Calculated properties

crystal	case	theory	remark	O 1s BE shift (initial state only) vs. mean O BE of the defect-free film [eV]	initial-state ΔBE(O 1s) vs. the same atom without the defect [eV]
a-InGaZnO₄ model prepared by cooling at 3 K/ps	O atom (bonded to 1 Ga and 3 Zn; 3.42 Å from the defect) at an O vacancy (charge +2; the missing O was bonded to 2 In and 1 Ga; nearest metals In at 2.5 Å, In at 2.6 Å, Ga at 2.6 Å, Ga at 3.2 Å and Zn at 3.2 Å)	DFT-r2SCAN	not checked against measurements; a learned potential made the glass; without the cell's charged background, about 0.2 eV higher per unit of positive charge; with the core hole its sign may differ	0.30	0.17